First-principles data

Within LDA, C₆H₂B₂Cl₂S₄ in P1̄, No. 2 (external pressure of 2 GPa) is found to have a calculated direct gap Eg,dir of 3.046 eV. In₆GaSb₇ in R3, No. 146 was studied in MACE-MPA-0 (machine-learned potential), where its lowest optical phonon frequency at Γ (imaginary shown as negative) equals 48.32 cm-1. ScNbMnFe in P4₂/mmc, No. 131 (+3% equibiaxial strain in (001)) was studied in LDA (VWN), where its near-Fermi-level density of states (DOS, window half-width ≈ 0.2 eV) equals 1.077 states/eV per atom, its spin polarisation in the vicinity of the Fermi level equals -22.97 % and its maximum local spin moment equals 0.251 μB. CrRh₄CoAl₂ in P4/mmm, No. 123 was studied in SevenNet-l3i5 (machine-learned potential), where its single-crystal elastic constant C11 equals 324.5 GPa, its single-crystal elastic constant C12 equals 87.25 GPa, its single-crystal elastic constant C13 equals 196.8 GPa, its single-crystal elastic constant C33 equals 214.3 GPa and its single-crystal elastic constant C44 equals 107.4 GPa.